Calculated properties

[r²SCAN+rVV10] orthorhombic selenium tetrafluoride [P2₁2₁2₁]: bulk modulus divided by modulus of rigidity = 3.50, longitudinal elastic wave velocity (vl) = 2.29 km/s, speed of sound (transverse waves) = 1.04 km/s, average elastic wave velocity vm = 1.17 km/s, θD = 143 K, minimum lattice contribution to the thermal conductivity = 0.41 W/m-K
[r2SCAN meta-GGA] Fe2Co [P-3m1] (remark: metallic, and in good metals electrons carry most of the heat): bulk modulus divided by modulus of rigidity = 1.74, longitudinal elastic wave velocity (vl) = 6.50 km/s, speed of sound (transverse waves) = 3.71 km/s, average elastic wave velocity vm = 4.12 km/s, θD = 545 K, minimum lattice contribution to the thermal conductivity = 1.5 W/m-K
[r2SCAN meta-GGA] tetragonal GaIr₄Ca₂Ge₃ [P-4m2] (remark: metallic, and in good metals electrons carry most of the heat): bulk modulus divided by modulus of rigidity = 3.19, longitudinal elastic wave velocity (vl) = 4.46 km/s, speed of sound (transverse waves) = 2.10 km/s, average elastic wave velocity vm = 2.36 km/s, θD = 268 K, minimum lattice contribution to the thermal conductivity = 0.70 W/m-K
[r²SCAN+rVV10] CsScS2 [R-3m]: bulk modulus divided by modulus of rigidity = 1.61, longitudinal elastic wave velocity (vl) = 4.96 km/s, speed of sound (transverse waves) = 2.89 km/s, average elastic wave velocity vm = 3.21 km/s, θD = 325 K, minimum lattice contribution to the thermal conductivity = 0.69 W/m-K
[r2SCAN meta-GGA] Mn3Pt4Al [I4/mmm] (remark: metallic, and in good metals electrons carry most of the heat): bulk modulus divided by modulus of rigidity = 2.11, longitudinal elastic wave velocity (vl) = 4.69 km/s, speed of sound (transverse waves) = 2.53 km/s, average elastic wave velocity vm = 2.82 km/s, θD = 343 K, minimum lattice contribution to the thermal conductivity = 0.90 W/m-K
[r2SCAN meta-GGA] monoclinic YCN₂F [P2₁/m]: bulk modulus divided by modulus of rigidity = 1.99, longitudinal elastic wave velocity (vl) = 6.25 km/s, speed of sound (transverse waves) = 3.43 km/s, average elastic wave velocity vm = 3.82 km/s, θD = 495 K, minimum lattice contribution to the thermal conductivity = 1.4 W/m-K
[r2SCAN meta-GGA] Cs3Hg2CdF9 [P-3m1]: bulk modulus divided by modulus of rigidity = 2.91, longitudinal elastic wave velocity (vl) = 3.76 km/s, speed of sound (transverse waves) = 1.83 km/s, average elastic wave velocity vm = 2.05 km/s, θD = 230 K, minimum lattice contribution to the thermal conductivity = 0.58 W/m-K
[r2SCAN meta-GGA] SrCuScSe3 [Cmcm]: bulk modulus divided by modulus of rigidity = 2.06, longitudinal elastic wave velocity (vl) = 4.20 km/s, speed of sound (transverse waves) = 2.28 km/s, average elastic wave velocity vm = 2.55 km/s, θD = 268 K, minimum lattice contribution to the thermal conductivity = 0.61 W/m-K
[r²SCAN+rVV10] C6H6CuIN2O [P21/c]: bulk modulus divided by modulus of rigidity = 2.51, longitudinal elastic wave velocity (vl) = 3.21 km/s, speed of sound (transverse waves) = 1.64 km/s, average elastic wave velocity vm = 1.84 km/s, θD = 243 K, minimum lattice contribution to the thermal conductivity = 0.72 W/m-K
[r2SCAN meta-GGA] orthorhombic Al₂AgSr [Cmcm] (remark: metallic, and in good metals electrons carry most of the heat): bulk modulus divided by modulus of rigidity = 1.61, longitudinal elastic wave velocity (vl) = 4.45 km/s, speed of sound (transverse waves) = 2.60 km/s, average elastic wave velocity vm = 2.88 km/s, θD = 299 K, minimum lattice contribution to the thermal conductivity = 0.65 W/m-K
[r2SCAN meta-GGA] HfTiMo4 [F-43m] (remark: metallic, and in good metals electrons carry most of the heat): bulk modulus divided by modulus of rigidity = 2.95, longitudinal elastic wave velocity (vl) = 5.52 km/s, speed of sound (transverse waves) = 2.67 km/s, average elastic wave velocity vm = 3.00 km/s, θD = 345 K, minimum lattice contribution to the thermal conductivity = 0.90 W/m-K
[r²SCAN+U] Sr2FeAuO6 [C2/m]: bulk modulus divided by modulus of rigidity = 5.80, longitudinal elastic wave velocity (vl) = 5.28 km/s, speed of sound (transverse waves) = 1.98 km/s, average elastic wave velocity vm = 2.24 km/s, θD = 289 K, minimum lattice contribution to the thermal conductivity = 0.96 W/m-K
[r²SCAN+rVV10] orthorhombic ZrP₂S₇ [Fddd]: bulk modulus divided by modulus of rigidity = 1.36, longitudinal elastic wave velocity (vl) = 3.85 km/s, speed of sound (transverse waves) = 2.35 km/s, average elastic wave velocity vm = 2.59 km/s, θD = 268 K, minimum lattice contribution to the thermal conductivity = 0.57 W/m-K
[r²SCAN+rVV10] Ba2LaAl2Sb4 [C2/m] (remark: metallic, and in good metals electrons carry most of the heat): bulk modulus divided by modulus of rigidity = 2.07, longitudinal elastic wave velocity (vl) = 3.45 km/s, speed of sound (transverse waves) = 1.87 km/s, average elastic wave velocity vm = 2.09 km/s, θD = 194 K, minimum lattice contribution to the thermal conductivity = 0.39 W/m-K
[r²SCAN+U] AgFeSi2O6 [C2/c]: bulk modulus divided by modulus of rigidity = 2.22, longitudinal elastic wave velocity (vl) = 6.77 km/s, speed of sound (transverse waves) = 3.59 km/s, average elastic wave velocity vm = 4.01 km/s, θD = 535 K, minimum lattice contribution to the thermal conductivity = 1.6 W/m-K
[r²SCAN+rVV10] hexagonal W₂TeS₃ [P-6m2]: bulk modulus divided by modulus of rigidity = 1.43, longitudinal elastic wave velocity (vl) = 3.63 km/s, speed of sound (transverse waves) = 2.18 km/s, average elastic wave velocity vm = 2.42 km/s, θD = 266 K, minimum lattice contribution to the thermal conductivity = 0.61 W/m-K